First-principles data

Tl2MgBaCl6 (R-3)
functional: PBEsol
direction-averaged hole mass mh (harmonic mean): 1.838 m_e

ScZnGaSi (Pmmm), on the lattice of ScZnGaAl
functional: LDA
remark: doubtful
mean carrier speed at the Fermi energy: 6.360 10⁵ m/s